Calculated properties

AgIn$_2$ (P6/mmm); GGA-PBE; density 7.801 g/cm³; mean distance to the nearest neighbour 3.024 Å; lattice constant a 5.233 Å; lattice constant c 3.030 Å; mean distance from the In site to its 11 nearest neighbours 3.218 Å
Pr$_2$CoZrO$_6$ (Fm-3m); GGA-PBE; density 7.069 g/cm³; mean distance to the nearest neighbour 2.099 Å; lattice constant a 7.916 Å; mean distance from the Pr site to its 12 nearest neighbours 2.800 Å
NaLi$_6$BiO$_6$ (R-3m); GGA-PBE; density 4.056 g/cm³; mean distance to the nearest neighbour 2.033 Å; lattice constant a 8.457 Å; lattice constant c 7.328 Å; mean distance from the Na site to its 24 nearest neighbours 3.055 Å
TlIn$_2$ (P6/mmm); GGA-PBEsol; density 8.877 g/cm³; mean distance to the nearest neighbour 3.152 Å; lattice constant a 5.299 Å; lattice constant c 3.338 Å; mean distance from the In site to its 11 nearest neighbours 3.342 Å
In (Pm-3m); GGA-PBEsol; density 6.977 g/cm³; mean distance to the nearest neighbour 3.012 Å; lattice constant a 3.012 Å; mean distance from the In site to its 6 nearest neighbours 3.012 Å [experiment: In (face-centred tetragonal, I4/mmm): density 7.31 g/cm³ (293 K)]
LiGeSi (R3m); GGA-PBE; density 3.105 g/cm³; mean distance to the nearest neighbour 2.524 Å; lattice constant a 3.871 Å; lattice constant c 13.31 Å; mean distance from the Li site to its 8 nearest neighbours 2.797 Å
In$_4$Te$_2$SeS (P3m1); PBE+D3(BJ); density 5.451 g/cm³; mean distance to the nearest neighbour 2.723 Å; lattice constant a 4.161 Å; lattice constant c 16.77 Å; mean distance from the In site to its 4 nearest neighbours 2.749 Å
NiAs-type VP; GGA-PBEsol; density 5.287 g/cm³; mean distance to the nearest neighbour 2.368 Å; lattice constant a 3.083 Å; lattice constant c 6.250 Å; mean distance from the P site to its 6 nearest neighbours 2.369 Å [experiment: density 5 g/cm³ (hexagonal, theoretical density), a = 3.18, c = 6.22 Å (NiAs type)]
In3GaO6 (R32), R32 order with 38% unlike pairs; GGA-PBE; density 6.868 g/cm³; mean distance to the nearest neighbour 2.074 Å; lattice constant a 5.440 Å; lattice constant c 28.88 Å
Mn$_2$ZnHgSb$_4$ (P-3m1); GGA-PBEsol (remark: not the ground state); density 8.377 g/cm³; mean distance to the nearest neighbour 2.672 Å; lattice constant a 4.282 Å; lattice constant c 21.54 Å; mean distance from the Mn site to its 8 nearest neighbours 2.695 Å
MgPbO3 (R-3), at 5 GPa; r²SCAN; density 7.877 g/cm³; mean distance to the nearest neighbour 2.058 Å; shortest distance from Pb to another atom 2.107 Å
CoAl (P213); GGA-PBE; density 5.893 g/cm³; mean distance to the nearest neighbour 2.383 Å; lattice constant a 4.592 Å; mean distance from the Al site to its 13 nearest neighbours 2.637 Å [experiment: CoAl (cubic, Pm-3m): density 6.04 g/cm³ (theoretical density)]
HfO$_2$ (P3$_1$21); GGA-PBEsol; density 4.816 g/cm³ [experiment: HfO2 (phase not stated): density 10.2 g/cm³]
Ge$_3$HfO$_8$ (C2/m); r²SCAN; density 7.190 g/cm³; mean distance to the nearest neighbour 1.908 Å; lattice constant a 8.971 Å; lattice constant b 5.970 Å; lattice constant c 4.523 Å; β of the conventional cell 91.06 °
HgCd$_3$S$_3$Se (P3m1); GGA-PBEsol; density 5.730 g/cm³; mean distance to the nearest neighbour 2.546 Å; lattice constant a 4.183 Å; lattice constant c 13.64 Å; mean distance from the Cd site to its 4 nearest neighbours 2.563 Å
MnFe$_2$Co$_3$ (P4/mmm); GGA-PBE; density 8.700 g/cm³; mean distance to the nearest neighbour 2.464 Å; lattice constant a 2.487 Å; lattice constant c 10.60 Å; mean distance from the Co site to its 12 nearest neighbours 2.491 Å
Hf$_2$SiN$_4$ (Imma); GGA-PBEsol; density 9.158 g/cm³; mean distance to the nearest neighbour 1.994 Å; lattice constant a 5.867 Å; lattice constant b 6.255 Å; lattice constant c 8.718 Å; mean distance from the Hf site to its first shell of neighbours 2.109 Å
MgInGe (F-43m); GGA-PBEsol; density 4.933 g/cm³; mean distance to the nearest neighbour 2.850 Å; lattice constant a 6.582 Å; mean distance from the Mg site to its 4 nearest neighbours 2.850 Å
BaZrPb$_2$S$_7$ (Imma); GGA-PBEsol; density 5.168 g/cm³; mean distance to the nearest neighbour 2.661 Å; lattice constant a 9.181 Å; lattice constant b 9.235 Å; lattice constant c 13.15 Å; mean distance from the S site to its first shell of neighbours 2.666 Å
AlIn$_3$O$_6$ (R3); GGA-PBEsol; density 6.710 g/cm³; mean distance to the nearest neighbour 1.996 Å; lattice constant a 5.337 Å; lattice constant c 14.07 Å; mean distance from the Al site to its 6 nearest neighbours 1.950 Å
Zr$_4$Co$_7$Ge$_6$ (Im-3m), +1.6% biaxial strain in the (001) plane; GGA-PBEsol; density 8.391 g/cm³; mean distance to the nearest neighbour 2.491 Å; shortest distance from Co to its first shell of neighbours 2.391 Å; longest distance from Co to its first shell of neighbours 2.529 Å; strain normal to the (001) plane -1.234 %
HfTe$_2$ (P-3m1); PBE+D3(BJ); density 8.423 g/cm³; mean distance to the nearest neighbour 2.870 Å; lattice constant a 3.882 Å; lattice constant c 6.550 Å; mean distance from the Hf site to its 6 nearest neighbours 2.870 Å [experiment: a = 3.95, c = 6.66 Å (hexagonal)]
RuAl (R-3m); GGA-PBEsol; density 7.715 g/cm³; mean distance to the nearest neighbour 2.562 Å; lattice constant a 2.845 Å; lattice constant c 11.79 Å; mean distance from the Ru site to its 12 nearest neighbours 2.704 Å [experiment: RuAl (B2, Pm-3m): density 7.95 g/cm³]
L12 Fe$_3$Ni (Pm-3m), +1% uniaxial strain along [001]; GGA-PBEsol; density 8.893 g/cm³; mean distance to the nearest neighbour 2.451 Å; shortest distance from Ni to its first shell of neighbours 2.451 Å; longest distance from Ni to its first shell of neighbours 2.468 Å; mean transverse strain -0.364 %